DFT results

Within DFT-HSE06, Hf₄Ti₁₁WO₃₂ (P1) (remark: the magnetic order is undecided) is found to have a largest atomic moment of 0.76 μB and a magnetisation of 0.05 T.
Within DFT-r2SCAN, SrGdAlO4 (Cmcm) is found to have a largest atomic moment of 6.87 μB, a magnetisation of 0.00 T and a lead of parallel spins over the best other order of -1 meV per magnetic atom.
La₂BiN (R3̄m) was studied in r²SCAN+rVV10 (remark: the magnetic order is undecided), where its largest atomic moment equals 0.02 μB, its magnetisation equals 0.02 T and its size of the spin polarisation at Fermi level equals 9 %.
Co6Ta2O9(TeO3)2 (R32) was studied in r²SCAN+U+rVV10, where its largest atomic moment equals 2.62 μB, its magnetisation equals 0.00 T and its lead of parallel spins over the best other order equals -3 meV per magnetic atom.
Within r²SCAN+U, W₄O₅(PO₄)₄ (P1) is found to have a largest atomic moment of 0.49 μB, a magnetisation of 0.06 T and a lead of parallel spins over the best other order of 1 meV per magnetic atom.
Ba₂Ge₄MoSi₃O₁₈ (Pm) was studied in DFT-r2SCAN (remark: the magnetic order is undecided), where its largest atomic moment equals 0.94 μB and its magnetisation equals 0.06 T.
Within DFT-r2SCAN, SrLa₂Al₃O₉ (P3̄m1) (remark: the magnetic order is undecided) is found to have a largest atomic moment of 0.12 μB, a magnetisation of 0.07 T, a size of the spin polarisation at Fermi level of 62 % and a lead of parallel spins over the best other order of 1 meV per magnetic atom.
Within DFT-r2SCAN, Co₃Ir (P2/c) is found to have a largest atomic moment of 2.00 μB, a magnetisation of 1.47 T, a size of the spin polarisation at Fermi level of 49 % and a lead of parallel spins over the best other order of 29 meV per magnetic atom.
MnIrTe (F4̄3m) was studied in DFT-r2SCAN, where its largest atomic moment equals 3.97 μB, its magnetisation equals 0.81 T, its size of the spin polarisation at Fermi level equals 81 % and its lead of parallel spins over the best other order equals 19.3 meV per magnetic atom.
Ni₂Cu₄C (P3̄m1) was studied in DFT-r2SCAN (remark: the magnetic order is undecided), where its largest atomic moment equals 0.81 μB, its magnetisation equals 0.00 T, its size of the spin polarisation at Fermi level equals 0.00 % and its lead of parallel spins over the best other order equals -1 meV per magnetic atom.
La₂NiSnO₆ (P2₁/c) was studied in r²SCAN+U, where its largest atomic moment equals 1.71 μB, its magnetisation equals 0.00 T and its lead of parallel spins over the best other order equals -5 meV per magnetic atom.
Within DFT-r2SCAN, Li₁₇Mg₁₈Ni₄ (I4/mmm) (remark: the magnetic order is undecided) is found to have a largest atomic moment of 0.38 μB, a magnetisation of 0.00 T and a size of the spin polarisation at Fermi level of 0.00 %.
Within DFT-r2SCAN, Cr₂W₁₀N₁₃ (P4/mbm) is found to have a largest atomic moment of 1.99 μB, a magnetisation of 0.00 T, a size of the spin polarisation at Fermi level of 0.00 % and a lead of parallel spins over the best other order of -24 meV per magnetic atom.
uranium nitride (UN) (R3̄m) was studied in r²SCAN+rVV10, where its largest atomic moment equals 1.50 μB, its magnetisation equals 0.00 T, its size of the spin polarisation at Fermi level equals 0.00 % and its lead of parallel spins over the best other order equals -8 meV per magnetic atom. In the lab, UN (Fm-3m) shows an ordered moment of 0.75 μB (for U).
CaMgMnO4 (Pmc21) was studied in r²SCAN+U (remark: the magnetic order is undecided), where its largest atomic moment equals 2.66 μB, its magnetisation equals 0.49 T and its lead of parallel spins over the best other order equals 0.0 meV per magnetic atom.
AgCu₄Pt₃O₈ (P2/m) was studied in DFT-r2SCAN, where its largest atomic moment equals 0.61 μB, its magnetisation equals 0.06 T, its size of the spin polarisation at Fermi level equals 31 % and its lead of parallel spins over the best other order equals -23 meV per magnetic atom.
Ag3(SO4)4 (P-1) was studied in DFT-r2SCAN (remark: the magnetic order is undecided), where its largest atomic moment equals 0.47 μB, its magnetisation equals 0.04 T and its lead of parallel spins over the best other order equals -1 meV per magnetic atom.
BaPd₇ClF₁₅ (R3) was studied in r²SCAN0 (remark: the magnetic order is undecided), where its largest atomic moment equals 1.54 μB, its magnetisation equals 0.07 T and its lead of parallel spins over the best other order equals -35 meV per magnetic atom.
Within DFT-r2SCAN, Ba2CaLaRu2Ta2O12 (P42/nnm) (remark: the magnetic order is undecided) is found to have a largest atomic moment of 0.33 μB, a magnetisation of 0.05 T, a size of the spin polarisation at Fermi level of 100 % and a lead of parallel spins over the best other order of 2.5 meV per magnetic atom.
NiV2O6 (Pmma) was studied in r²SCAN+U (remark: the magnetic order is undecided), where its largest atomic moment equals 1.68 μB, its magnetisation equals 0.20 T and its lead of parallel spins over the best other order equals 0.0 meV per magnetic atom.
Within DFT-r2SCAN, Li4Co2Al5 (Cmcm) (remark: the magnetic order is undecided) is found to have a largest atomic moment of 0.58 μB, a magnetisation of 0.00 T, a size of the spin polarisation at Fermi level of 0.00 % and a lead of parallel spins over the best other order of -4 meV per magnetic atom.
LiMn2Pt5 (Cmmm) was studied in DFT-r2SCAN, where its largest atomic moment equals 4.05 μB, its magnetisation equals 0.00 T, its size of the spin polarisation at Fermi level equals 0.00 % and its lead of parallel spins over the best other order equals -39 meV per magnetic atom.
CaPb₃Ru₄O₁₄ (R3̄m) was studied in DFT-r2SCAN (remark: the magnetic order is undecided), where its largest atomic moment equals 1.08 μB, its magnetisation equals 0.00 T and its size of the spin polarisation at Fermi level equals 0.00 %.
FeSbO₃ (P2₁/c) was studied in r²SCAN+U, where its largest atomic moment equals 3.97 μB, its magnetisation equals 0.00 T and its lead of parallel spins over the best other order equals -11 meV per magnetic atom.